Calculated properties

DFT (r2SCAN) run on CaTiPb2O6 (F-43m), on the lattice of SrTiPb2O6 finished: conduction-band effective mass = 0.36 m0
rVV10 run on triclinic C10H10Br2N2 (#2), at 2 GPa finished: conduction-band effective mass = 1.99 m0
SCAN+rVV10 run on trigonal Hg1 Mg2 S4 Zn1 (#156) finished: conduction-band effective mass = 0.21 m0
DFT (r2SCAN) run on orthorhombic S1 Se4 Sn4 Sr1 (#71) (remark: doubtful: the gap is so narrow that the bands may be inverted) finished: conduction-band effective mass = 0.14 m0